Within r2SCAN ΔSCF on r2SCAN+rVV10 geometries, a Zr atom (bonded to 4 Cl, and to N of the surface) of intact adsorbed ZrCl4 on amorphous Si3N4 slab with 4.3 F/nm² and 4.3 NH/nm² on its surface (areal coverage of 0.86 per square nanometer) (remark: its lab check passed, but had no case like this; one small patch, and a learned potential made the glass; the surface is metastable, as it has a lower form; its calibration, in a metal, may not carry over; less sure for a transition metal in a compound) is found to have a Zr 3d5/2 core-level binding energy (CLBE, from the surface's pre-adsorption vacuum level, aligned to one measured peak) of 187.44 eV. A Zr atom (in a molecule with no bond to the surface; bonded to 3 N and 5 C) of intact adsorbed ZrCp(NMe2)3 on trimethylsilylated α-cristobalite SiO2(101) (2.4 OSiMe3/nm², 2.4 OH/nm²) (areal coverage of 0.61 per square nanometer) was studied in PBEsol ΔSCF on r2SCAN+rVV10 geometries (remark: its lab check passed, but had no case like this; one of several forms of this termination; its calibration, in a metal, may not carry over; less sure for a transition metal in a compound), where its Zr 3d5/2 core-level binding energy (CLBE, from the surface's pre-adsorption vacuum level, aligned to one measured peak) equals 184.43 eV. A surface Zr atom (bonded to 5 O, and to I of the adsorbate; 0.8 Å below the adsorbate-free surface's top heavy atom) beside reacted TiI4 (split into I3Ti (on O and Zr) and I (on Zr)) on pristine monoclinic ZrO2(-111) (areal coverage of 0.75 per square nanometer) was studied in HSE06 ΔSCF on r2SCAN+rVV10 geometries (remark: its lab check passed, but had no case like this; its calibration, in a metal, may not carry over; other products may be lower; less sure for a transition metal in a compound), where its Zr 3d5/2 core-level binding energy (CLBE, from the surface's pre-adsorption vacuum level, aligned to one measured peak) equals 186.62 eV. A Zr atom (in C6H18N3Zr; bonded to 3 N, and to 2 O of the surface) of the adsorbed product of the step O-H* + Zr(NMe2)4 → O-Zr(NMe2)3* + HNMe2 on hydroxylated hexagonal (wurtzite) ZnO(10-10) with terminal OH at 3.0, bridging OH at 3.0 and H2O at 3.0 per nm² (areal coverage of 0.75 per square nanometer) was studied in r2SCAN ΔSCF on r2SCAN+rVV10 geometries (remark: its lab check passed, but had no case like this; its calibration, in a metal, may not carry over; the product may have lower forms; less sure for a transition metal in a compound), where its Zr 3d5/2 core-level binding energy (CLBE, from the surface's pre-adsorption vacuum level, aligned to one measured peak) equals 185.07 eV. Within HSE06 ΔSCF on r2SCAN+rVV10 geometries, a Zr atom (bonded to 4 N, and to F of the surface) of intact adsorbed Zr(NMe2)4 on Si(100)-(2×1), with one F on each dimer atom (coverage 0.85 per nm²) (remark: its lab check passed, but had no case like this; its calibration, in a metal, may not carry over; at best metastable, as a reacted form is lower; less sure for a transition metal in a compound) is found to have a Zr 3d5/2 core-level binding energy (CLBE, from the surface's pre-adsorption vacuum level, aligned to one measured peak) of 186.44 eV. A Zr atom (in C9H17N2Zr; bonded to 2 N and 5 C, and to 2 O of the surface) of the adsorbed product of the step O-H* + ZrCp(NMe2)3 → O-Zr(C5H5)(NMe2)2* + HNMe2 on hydroxyl-terminated monoclinic HfO2 (-111) (terminal OH: 2.3 nm⁻², bridging OH: 2.3 nm⁻², H2O: 2.3 nm⁻²) (areal coverage of 0.76 per square nanometer) was studied in r2SCAN ΔSCF on r2SCAN+rVV10 geometries (remark: its lab check passed, but had no case like this; its calibration, in a metal, may not carry over; the product may have lower forms; less sure for a transition metal in a compound), where its Zr 3d5/2 core-level binding energy (CLBE, from the surface's pre-adsorption vacuum level, aligned to one measured peak) equals 185.49 eV.